## amorphous HfO2 with 6.7 OH per nm², then modified (added HCl: 5.0 per nm²), recoil ejection of HfCl2 from the surface, 7.127 eV recoil of HfCl2 as a whole along the outward surface normal, 4 Hf-O and 1 Hf-Cl bonds to the surface, Hf 1.85 Å below the highest atom, 1.19 nm² cell, 0 K, single trajectory, departing fragment = kicked atoms plus any ligands still attached, minus any atoms that broke away
r2SCAN molecular dynamics results
remark: may be off, as the trajectory didn't conserve energy well; a learned potential made the glass
magnetic moment within the departing fragment's atomic spheres (at 23.8 fs): 0.00 μB
magnetic moment within the departing fragment's atomic spheres (at 52.3 fs): 0.00 μB
magnetic moment within the departing fragment's atomic spheres (at 94.3 fs): 0.00 μB
magnetic moment within the departing fragment's atomic spheres (at 158.8 fs): 0.00 μB
magnetic moment within the departing fragment's atomic spheres (at 229.3 fs): 0.00 μB
magnetic moment within the departing fragment's atomic spheres (at 307.3 fs): 0.00 μB